Calculated properties

compound	space group	system	functional	result
monoclinic Pt₅S₄	P2₁/c, monoclinic	-	PET-OMAD-S (machine-learned potential)	volume 16.4 Å3/atom
rhombohedral YSc₂In₂N₅	R3m, rhombohedral	[1-100] axis strained by +1.5%, remaining dimensions unchanged	SevenNet-l3i5+D3(BJ) (machine-learned potential)	strain energy 2.830 meV atom⁻¹; σ (uniaxial, tension positive) 4.745 GPa